Computed values

Compound	System	Method	Remark	Result
borosilicate glass B-O scission by H₃PO₄ (aqueous, cluster model B(OH)₂-OSi(OH)₃)	cluster-continuum, 1 added explicit waters, etchant at 1 M, addition–elimination via an adduct	LC-ωPBE-D3(BJ)/SMD//B3LYP-D4	this method missed its lab check	activation free energy at 25 °C (largest rise from the reactants or any earlier minimum) 45.4 kJ mol⁻¹; per-bond log10 TST rate (rate in s⁻¹) for 1 M etchant at T = 25 °C 4.8
an adatom of Cl on free-standing monolayer WS2 (2H) under 2% biaxial tension	-	hybrid DFT (HSE06)	such values missed their lab check	(+/0) thermodynamic transition level above the valence band edge 0.19 eV; (+/0) thermodynamic transition level below the conduction band edge 1.69 eV; (+1/0) charge transition level relative to the vacuum level -5.84 eV; (0/−) thermodynamic transition level above the valence band edge 1.25 eV; (0/−) thermodynamic transition level below the conduction band edge 0.63 eV; (0/-1) charge transition level relative to the vacuum level -4.78 eV